First-principles data

compound & symmetry & case & theory & limiting driving force for water splitting at pH 7 (HSE06) [eV] \\
\hline
Ag2SiO3 & P212121 & (011) surface, against: water & band alignment (HSE06, as a correction to r2SCAN+rVV10) & 0.05 \\